DFT results

HSE06 run on interstitial hydrogen near the interface between amorphous La2O3 and the underlying amorphous SiO2, distance to interface 2 = 1.8 Å, in a-La2O3, CN(O) = 1 at q = +1, CN(La) = 3 at q = -1 (remark: one site in one model; a metastable level; includes a wider rearrangement of the stack; the H stays a proton, with its electrons on the stack's own atoms; not converged with the cell's size; this method missed its lab check; includes rebonding) finished: vertical transition level relative to the a-La2O3 valence band maximum, q = 0 → +1 = 2.68 eV, E_relax after vertical transition (0 → +1) = 1.40 eV, offset ΔQ of the potential energy minima in the configuration coordinate diagram, +1/0 = 21.9 amu^½ Å